Calculations on Ba on W's site in WO3 (P21/c) with DD-RSH-CAM (remark: a further charge may be stable) yield an upper limit of the stable charge-state range of 0.00 e and a q_min (lowest stable charge state) of -4 e. With r2SCAN with HSE06 band edges, we obtain for Ag on In's site in InAl3P4 (P-43m) (an ordered alloy) an upper limit of the stable charge-state range of 1 e and a q_min (lowest stable charge state) of -2 e. With DFT-HSE06, we obtain for an Ag_{Cd} center in Cd1 Te1 an upper limit of the stable charge-state range of 0.00 e and a q_min (lowest stable charge state) of -1 e. Calculations on interstitial Co in cubic Sc2O3 (Ia-3) with r2SCAN with HSE06 band edges (remark: a lower state may be missing; a charge may not be stable; the carriers may be the host's own) yield an upper limit of the stable charge-state range of 4 e.